First-principles data

Task: estimate the r²SCAN with a full core hole result for an O atom (of a hydroxyl; neighbours In at 2.13 Å (which has 6 O), In at 2.29 Å (5 O), In at 2.36 Å (6 O); H at 0.968 Å; 0.97 Å from the defect) at interstitial H (charge +1; as a hydroxyl; nearest metals In at 2.5 Å, In at 2.6 Å, In at 2.7 Å, In at 2.8 Å and In at 3.2 Å) in amorphous indium-zinc oxide (5:1 In:Zn) (1 eV smearing, energy calibration from the experimental ZnO peak position) (remark: such values missed their lab check; a learned potential made the glass).
Answer: oxygen K-edge XAS onset (0.25 Mb cross-section threshold) 533.06 eV, O K-edge XAS centroid (528–548 eV) 539.46 eV, O K-edge XANES peak energy (peak 1 of 2) 535.2 eV and absorption peak position E_peak at the O K edge (peak 2 of 2) 541.2 eV

Q: What does r²SCAN with half a core hole give for an O atom (neighbours Ga at 1.86 Å (which has 4 O), Ga at 1.88 Å (4 O), Zn at 2.02 Å (4 O); 3.78 Å from the defect) at an O vacancy (charge 0; the missing O was bonded to 1 Ga and 2 Zn; nearest metals Zn at 1.4 Å, Ga at 1.5 Å, Zn at 2.2 Å, Ga at 3.2 Å and Ga at 3.5 Å) in amorphous gallium-zinc oxide (1:2 Ga:Zn) (1 eV smearing, energy calibration from the experimental ZnO peak position) (remark: such values missed their lab check; a learned potential made the glass)?
A: The oxygen K-edge XAS onset (0.25 Mb cross-section threshold) is 532.72 eV, the O K-edge XAS centroid (528–548 eV) is 539.01 eV, the O K-edge XANES peak energy (peak 1 of 2) is 537.4 eV and the absorption peak position E_peak at the O K edge (peak 2 of 2) is 545.4 eV.

Task: estimate the r²SCAN with half a core hole result for an O atom (neighbours Ga at 1.84 Å (which has 4 O), Ga at 1.84 Å (4 O), In at 2.14 Å (7 O)) in amorphous In-Ga oxide (In:Ga = 1:2) (defect-free, quenched sample 3, 1 eV broadening, energy scale calibrated to ZnO's measured peak) (remark: such values missed their lab check; a learned potential made the glass).
Answer: oxygen K-edge XAS onset (0.25 Mb cross-section threshold) 532.79 eV, O K-edge XAS centroid (528–548 eV) 539.31 eV, O K-edge XANES peak energy (peak 1 of 2) 534.4 eV and absorption peak position E_peak at the O K edge (peak 2 of 2) 538.4 eV

Task: estimate the r²SCAN with a full core hole result for an O atom (neighbours Ga at 1.97 Å (which has 6 O), In at 2.12 Å (6 O), Ga at 2.16 Å (5 O), In at 2.16 Å (6 O)) in amorphous In-Ga-Zn-O (In:Ga:Zn = 1:4:1) (defect-free quenched configuration #3, spectral broadening 1 eV, measured ZnO peak used as the energy calibration standard) (remark: such values missed their lab check; a learned potential made the glass).
Answer: oxygen K-edge XAS onset (0.25 Mb cross-section threshold) 532.13 eV, O K-edge XAS centroid (528–548 eV) 538.62 eV, O K-edge XANES peak energy (peak 1 of 2) 534.7 eV and absorption peak position E_peak at the O K edge (peak 2 of 2) 539.8 eV

Q: What does r²SCAN with half a core hole give for an O atom (of a hydroxyl; neighbours Ga at 1.97 Å (which has 5 O), In at 2.13 Å (4 O), In at 2.60 Å (6 O); H at 0.988 Å; 0.99 Å from the defect) at interstitial H (charge +1; as a hydroxyl; nearest metals Ga at 2.5 Å, In at 2.6 Å, In at 2.9 Å, In at 3.0 Å and In at 3.1 Å) in amorphous indium-gallium oxide (3:1 In:Ga) (1 eV smearing, energy calibration from the experimental ZnO peak position) (remark: such values missed their lab check; a learned potential made the glass)?
A: The oxygen K-edge XAS onset (0.25 Mb cross-section threshold) is 533.35 eV, the O K-edge XAS centroid (528–548 eV) is 540.07 eV, the O K-edge XANES peak energy (peak 1 of 2) is 539.3 eV and the absorption peak position E_peak at the O K edge (peak 2 of 2) is 542.3 eV.

Task: estimate the r²SCAN with half a core hole result for an O atom (neighbours Ga at 1.93 Å (which has 5 O), In at 2.13 Å (5 O), In at 2.14 Å (5 O); 2.8 Å from the defect) at an O vacancy (charge 0; the missing O was bonded to 2 In and 1 Ga; nearest metals Ga at 1.7 Å, In at 1.9 Å, In at 2.4 Å, In at 3.0 Å and Ga at 3.1 Å) in amorphous indium-gallium oxide (2:1 In:Ga) (1 eV smearing, energy calibration from the experimental ZnO peak position) (remark: such values missed their lab check; a learned potential made the glass).
Answer: oxygen K-edge XAS onset (0.25 Mb cross-section threshold) 530.82 eV, O K-edge XAS centroid (528–548 eV) 538.77 eV, O K-edge XANES peak energy (peak 1 of 5) 532.3 eV, absorption peak position E_peak at the O K edge (peak 2 of 5) 533.8 eV, energy of the 3rd of 5 absorption maxima at the oxygen K edge 537.3 eV and photon energy of the 4th of 5 absorption maxima at the oxygen K edge 541.1 eV

Task: estimate the LAK with a full core hole on r²SCAN geometries result for an O atom (neighbours Ga at 1.86 Å (which has 4 O), Ga at 1.87 Å (4 O), Zn at 1.98 Å (4 O); 2.4 Å from the defect) at an O vacancy (charge +2; the missing O was bonded to 2 Ga and 1 Zn; nearest metals Zn at 1.7 Å, Ga at 2.2 Å, Ga at 2.6 Å, Ga at 3.1 Å and Zn at 3.1 Å) in amorphous gallium-zinc oxide (2:1 Ga:Zn) (1 eV smearing, energy calibration from the experimental ZnO peak position) (remark: such values missed their lab check; a learned potential made the glass; includes a lasting rearrangement of the glass).
Answer: oxygen K-edge XAS onset (0.25 Mb cross-section threshold) 532.83 eV, O K-edge XAS centroid (528–548 eV) 538.34 eV, O K-edge XANES peak energy (peak 1 of 2) 534.8 eV and absorption peak position E_peak at the O K edge (peak 2 of 2) 540.7 eV

Task: estimate the LAK with a full core hole on r²SCAN geometries result for an O atom (neighbours Ga at 1.86 Å (which has 4 O), Zn at 1.99 Å (4 O), In at 2.04 Å (4 O)) in amorphous In-Ga-Zn oxide (In:Ga:Zn = 3:2:1) (defect-free, quenched sample 5, 1 eV broadening, energy scale calibrated to ZnO's measured peak) (remark: such values missed their lab check; a learned potential made the glass).
Answer: oxygen K-edge XAS onset (0.25 Mb cross-section threshold) 531.07 eV, O K-edge XAS centroid (528–548 eV) 538.68 eV, O K-edge XANES peak energy (peak 1 of 4) 534.7 eV, absorption peak position E_peak at the O K edge (peak 2 of 4) 537.9 eV, energy of the 3rd of 4 absorption maxima at the oxygen K edge 544.2 eV and photon energy of the 4th of 4 absorption maxima at the oxygen K edge 546.6 eV

Task: estimate the r²SCAN with half a core hole result for an O atom (neighbours Zn at 1.92 Å (which has 4 O), Zn at 1.95 Å (4 O), In at 2.23 Å (6 O), Zn at 2.37 Å (5 O)) in amorphous In-Ga-Zn oxide (In:Ga:Zn = 2:1:3) (defect-free, quenched sample 7, 1 eV broadening, energy scale calibrated to ZnO's measured peak) (remark: such values missed their lab check; a learned potential made the glass).
Answer: oxygen K-edge XAS onset (0.25 Mb cross-section threshold) 531.49 eV, O K-edge XAS centroid (528–548 eV) 538.22 eV, O K-edge XANES peak energy (peak 1 of 2) 533.9 eV and absorption peak position E_peak at the O K edge (peak 2 of 2) 537.2 eV

Q: What does r²SCAN with a full core hole give for an O atom (neighbours Ga at 1.90 Å (which has 4 O), Ga at 1.96 Å (4 O), In at 2.13 Å (5 O)) in amorphous indium-gallium oxide (1:1 In:Ga) (defect-free quenched configuration #8, spectral broadening 1 eV, measured ZnO peak used as the energy calibration standard) (remark: such values missed their lab check; a learned potential made the glass)?
A: The oxygen K-edge XAS onset (0.25 Mb cross-section threshold) is 532.14 eV, the O K-edge XAS centroid (528–548 eV) is 538.42 eV, the O K-edge XANES peak energy (peak 1 of 2) is 534.2 eV and the absorption peak position E_peak at the O K edge (peak 2 of 2) is 538.0 eV.

Task: estimate the LAK with a full core hole on r²SCAN geometries result for an O atom (neighbours Zn at 1.98 Å (which has 4 O), In at 2.15 Å (4 O), In at 2.20 Å (5 O), In at 2.42 Å (6 O)) in underdense amorphous InGaZnO₄ of density 5.24 g/cm³ (quenched sample #5, defects: none, rearranged to lower energy, broadening: 1 eV, energy calibration: measured ZnO peak) (remark: such values missed their lab check; a learned potential made the glass).
Answer: oxygen K-edge XAS onset (0.25 Mb cross-section threshold) 531.14 eV, O K-edge XAS centroid (528–548 eV) 538.23 eV, O K-edge XANES peak energy (peak 1 of 3) 532.5 eV, absorption peak position E_peak at the O K edge (peak 2 of 3) 536.9 eV and energy of the 3rd of 3 absorption maxima at the oxygen K edge 544.0 eV

Task: estimate the r²SCAN with a full core hole result for an O atom (neighbours In at 2.16 Å (which has 5 O), In at 2.16 Å (5 O), In at 2.26 Å (5 O), In at 2.27 Å (6 O); 2.71 Å from the defect) at an O vacancy (charge +2; the missing O was bonded to 3 In; nearest metals In at 2.1 Å, In at 2.3 Å, In at 2.4 Å, In at 3.0 Å and In at 3.2 Å) in amorphous In-Ga-Zn-O (In:Ga:Zn = 5:1:6) (1 eV smearing, energy calibration from the experimental ZnO peak position) (remark: such values missed their lab check; a learned potential made the glass).
Answer: oxygen K-edge XAS onset (0.25 Mb cross-section threshold) 531.16 eV, O K-edge XAS centroid (528–548 eV) 537.95 eV, O K-edge XANES peak energy (peak 1 of 2) 534.6 eV and absorption peak position E_peak at the O K edge (peak 2 of 2) 537.4 eV

Q: What does r²SCAN with a full core hole give for an O atom (neighbours In at 2.11 Å (which has 5 O), In at 2.15 Å (6 O), In at 2.23 Å (4 O), In at 2.38 Å (6 O); 1.89 Å from the defect) at an O vacancy (charge 0; the missing O was bonded to 3 In; nearest metals In at 2.1 Å, In at 2.2 Å, In at 2.8 Å, In at 3.6 Å and In at 3.6 Å) in amorphous In-Ga-Zn-O (In:Ga:Zn = 10:1:1) (1 eV smearing, energy calibration from the experimental ZnO peak position) (remark: such values missed their lab check; a learned potential made the glass; it may ionize in a larger cell; includes a lasting rearrangement of the glass)?
A: The oxygen K-edge XAS onset (0.25 Mb cross-section threshold) is 530.80 eV, the O K-edge XAS centroid (528–548 eV) is 538.39 eV, the O K-edge XANES peak energy (peak 1 of 2) is 533.3 eV and the absorption peak position E_peak at the O K edge (peak 2 of 2) is 539.0 eV.

Task: estimate the r²SCAN with half a core hole result for an O atom (neighbours Ga at 1.80 Å (which has 4 O), Ga at 1.84 Å (3 O); 2.34 Å from the defect) at an O vacancy (charge 0; the missing O was bonded to 3 Ga; nearest metals Ga at 1.2 Å, Ga at 1.7 Å, Ga at 2.6 Å, Ga at 3.1 Å and Ga at 3.1 Å) in amorphous gallium-zinc oxide (5:1 Ga:Zn) (1 eV smearing, energy calibration from the experimental ZnO peak position) (remark: such values missed their lab check; a learned potential made the glass; includes a lasting rearrangement of the glass).
Answer: oxygen K-edge XAS onset (0.25 Mb cross-section threshold) 531.56 eV, O K-edge XAS centroid (528–548 eV) 538.67 eV, O K-edge XANES peak energy (peak 1 of 4) 532.9 eV, absorption peak position E_peak at the O K edge (peak 2 of 4) 537.5 eV, energy of the 3rd of 4 absorption maxima at the oxygen K edge 542.5 eV and photon energy of the 4th of 4 absorption maxima at the oxygen K edge 546.8 eV

Task: estimate the LAK with a full core hole on r²SCAN geometries result for an O atom (neighbours Ga at 1.83 Å (which has 4 O), Zn at 1.92 Å (4 O), In at 2.09 Å (6 O)) in amorphous In-Ga-Zn-O (In:Ga:Zn = 1:1:4) (defect-free quenched configuration #6, spectral broadening 1 eV, measured ZnO peak used as the energy calibration standard) (remark: such values missed their lab check; a learned potential made the glass).
Answer: oxygen K-edge XAS onset (0.25 Mb cross-section threshold) 532.20 eV, O K-edge XAS centroid (528–548 eV) 538.29 eV, O K-edge XANES peak energy (peak 1 of 2) 534.0 eV and absorption peak position E_peak at the O K edge (peak 2 of 2) 540.0 eV

Q: What does LAK with a full core hole on r²SCAN geometries give for an O atom (neighbours Zn at 1.92 Å (which has 4 O), Zn at 1.95 Å (3 O), Zn at 2.04 Å (4 O), Zn at 2.08 Å (4 O); 3.32 Å from the defect) at an O vacancy (charge 0; the missing O was bonded to 1 In and 3 Zn; nearest metals Zn at 1.7 Å, In at 1.8 Å, Zn at 2.1 Å, Zn at 2.2 Å and Zn at 3.2 Å) in amorphous In-Zn oxide (In:Zn = 1:5) (1 eV broadening, energy scale calibrated to ZnO's measured peak) (remark: such values missed their lab check; a learned potential made the glass; includes a lasting rearrangement of the glass)?
A: The oxygen K-edge XAS onset (0.25 Mb cross-section threshold) is 531.58 eV, the O K-edge XAS centroid (528–548 eV) is 538.47 eV, the O K-edge XANES peak energy (peak 1 of 3) is 532.7 eV, the absorption peak position E_peak at the O K edge (peak 2 of 3) is 536.0 eV and the energy of the 3rd of 3 absorption maxima at the oxygen K edge is 542.9 eV.

Task: estimate the r²SCAN with half a core hole result for an O atom (neighbours Ga at 1.83 Å (which has 4 O), Zn at 1.93 Å (4 O), Zn at 1.93 Å (4 O)) in amorphous In-Ga-Zn-O (In:Ga:Zn = 1:3:6) (defect-free quenched configuration #7, spectral broadening 1 eV, measured ZnO peak used as the energy calibration standard) (remark: such values missed their lab check; a learned potential made the glass).
Answer: oxygen K-edge XAS onset (0.25 Mb cross-section threshold) 532.04 eV, O K-edge XAS centroid (528–548 eV) 539.02 eV, O K-edge XANES peak energy (peak 1 of 2) 534.1 eV and absorption peak position E_peak at the O K edge (peak 2 of 2) 537.4 eV

Q: What does LAK with a full core hole on r²SCAN geometries give for an O atom (neighbours Ga at 1.94 Å (which has 4 O), Zn at 1.98 Å (4 O), Ga at 1.99 Å (6 O); 2.19 Å from the defect) at an O vacancy (charge 0; the missing O was bonded to 3 Ga; nearest metals Ga at 1.6 Å, Ga at 2.5 Å, Zn at 2.6 Å, Ga at 2.6 Å and Ga at 3.3 Å) in amorphous In-Ga-Zn-O (In:Ga:Zn = 1:3:2) (1 eV smearing, energy calibration from the experimental ZnO peak position) (remark: such values missed their lab check; a learned potential made the glass)?
A: The oxygen K-edge XAS onset (0.25 Mb cross-section threshold) is 531.72 eV, the O K-edge XAS centroid (528–548 eV) is 538.47 eV, the O K-edge XANES peak energy (peak 1 of 3) is 533.9 eV, the absorption peak position E_peak at the O K edge (peak 2 of 3) is 536.2 eV and the energy of the 3rd of 3 absorption maxima at the oxygen K edge is 540.3 eV.

Q: What does LAK with a full core hole on r²SCAN geometries give for an O atom (neighbours Ga at 1.90 Å (which has 4 O), Ga at 1.90 Å (4 O), Zn at 2.00 Å (4 O), Zn at 2.15 Å (4 O)) in amorphous In-Ga-Zn-O (In:Ga:Zn = 2:3:1) (defect-free quenched configuration #8, spectral broadening 1 eV, measured ZnO peak used as the energy calibration standard) (remark: such values missed their lab check; a learned potential made the glass)?
A: The oxygen K-edge XAS onset (0.25 Mb cross-section threshold) is 533.06 eV, the O K-edge XAS centroid (528–548 eV) is 538.61 eV, the O K-edge XANES peak energy (peak 1 of 2) is 535.2 eV and the absorption peak position E_peak at the O K edge (peak 2 of 2) is 540.9 eV.

Task: estimate the r²SCAN with half a core hole result for an O atom (neighbours Ga at 1.85 Å (which has 4 O), Zn at 1.88 Å (4 O), In at 2.09 Å (5 O)) in amorphous In-Ga-Zn-O (In:Ga:Zn = 1:2:1) (quenched sample #8, defects: none, rearranged to lower energy, broadening: 1 eV, energy calibration: measured ZnO peak) (remark: such values missed their lab check; a learned potential made the glass).
Answer: oxygen K-edge XAS onset (0.25 Mb cross-section threshold) 532.07 eV, O K-edge XAS centroid (528–548 eV) 538.83 eV, O K-edge XANES peak energy (peak 1 of 4) 534.4 eV, absorption peak position E_peak at the O K edge (peak 2 of 4) 536.3 eV, energy of the 3rd of 4 absorption maxima at the oxygen K edge 537.8 eV and photon energy of the 4th of 4 absorption maxima at the oxygen K edge 544.9 eV

Task: estimate the LAK with a full core hole on r²SCAN geometries result for an O atom (neighbours Ga at 1.81 Å (which has 4 O), Ga at 1.93 Å (5 O), Zn at 1.94 Å (4 O)) in amorphous gallium-zinc oxide (1:1 Ga:Zn) (defect-free quenched configuration #2, spectral broadening 1 eV, measured ZnO peak used as the energy calibration standard) (remark: such values missed their lab check; a learned potential made the glass).
Answer: oxygen K-edge XAS onset (0.25 Mb cross-section threshold) 532.25 eV, O K-edge XAS centroid (528–548 eV) 538.76 eV, O K-edge XANES peak energy (peak 1 of 2) 534.5 eV and absorption peak position E_peak at the O K edge (peak 2 of 2) 537.4 eV

Task: estimate the r²SCAN with half a core hole result for an O atom (neighbours Ga at 1.87 Å (which has 4 O), Ga at 1.89 Å (5 O), Ga at 1.99 Å (5 O)) in amorphous indium-gallium oxide (1:5 In:Ga) (defect-free quenched configuration #5, spectral broadening 1 eV, measured ZnO peak used as the energy calibration standard) (remark: such values missed their lab check; a learned potential made the glass).
Answer: oxygen K-edge XAS onset (0.25 Mb cross-section threshold) 532.75 eV, O K-edge XAS centroid (528–548 eV) 539.53 eV, O K-edge XANES peak energy (peak 1 of 3) 534.7 eV, absorption peak position E_peak at the O K edge (peak 2 of 3) 539.6 eV and energy of the 3rd of 3 absorption maxima at the oxygen K edge 546.1 eV

Task: estimate the r²SCAN with half a core hole result for an O atom (neighbours Zn at 1.95 Å (which has 4 O), In at 2.13 Å (5 O), In at 2.16 Å (5 O), In at 2.17 Å (6 O); 2.59 Å from the defect) at an O vacancy (charge 0; the missing O was bonded to 4 In; nearest metals In at 2.0 Å, In at 2.1 Å, In at 2.2 Å, In at 2.6 Å and Ga at 3.5 Å) in amorphous In-Ga-Zn-O (In:Ga:Zn = 3:1:2) (1 eV smearing, energy calibration from the experimental ZnO peak position) (remark: such values missed their lab check; a learned potential made the glass; includes a lasting rearrangement of the glass).
Answer: oxygen K-edge XAS onset (0.25 Mb cross-section threshold) 531.05 eV, O K-edge XAS centroid (528–548 eV) 538.68 eV, O K-edge XANES peak energy (peak 1 of 4) 533.4 eV, absorption peak position E_peak at the O K edge (peak 2 of 4) 535.6 eV, energy of the 3rd of 4 absorption maxima at the oxygen K edge 538.0 eV and photon energy of the 4th of 4 absorption maxima at the oxygen K edge 541.7 eV

Task: estimate the r²SCAN with a full core hole result for an O atom (neighbours Zn at 1.96 Å (which has 4 O), In at 2.13 Å (6 O), In at 2.13 Å (6 O), In at 2.18 Å (6 O)) in amorphous In-Ga-Zn-O (In:Ga:Zn = 3:1:1) (defect-free quenched configuration #6, spectral broadening 1 eV, measured ZnO peak used as the energy calibration standard) (remark: such values missed their lab check; a learned potential made the glass).
Answer: oxygen K-edge XAS onset (0.25 Mb cross-section threshold) 532.00 eV, O K-edge XAS centroid (528–548 eV) 538.53 eV, O K-edge XANES peak energy (peak 1 of 2) 533.7 eV and absorption peak position E_peak at the O K edge (peak 2 of 2) 538.4 eV